| Compound | Symmetry | Case | Theory | Result |
|---|---|---|---|---|
| AlCu₂InNi₂Ti₂ | P-4m2, No. 115 | W substitutional on Ti (14-fold site), 1/8 substitution | r2SCAN+SOC | DOS near EF (about ±0.4 eV) 0.408 states/eV per atom |
| Al₃GaPSb₃ | R3m, No. 160 | neutral vacancy on the Ga sublattice, supercell size: 32 atoms | N12 | DOS near EF (about ±0.4 eV) 0.287 states/eV per atom |
| AuCo₄Cu₅Hf₆ | Amm2, No. 38 | - | HSE | DOS near EF (about ±0.4 eV) 0.508 states/eV per atom |
| AlFe₂GaIr₄ | P4/mmm, No. 123 | Co substitutional on Ir, 1/16 substitution | GGA-PBEsol | DOS near EF (about ±0.4 eV) 0.779 states/eV per atom; spin polarization around the Fermi energy -63.61 %; total spin moment per cell 34.34 μ_B; maximum site-projected spin moment 3.122 μ_B |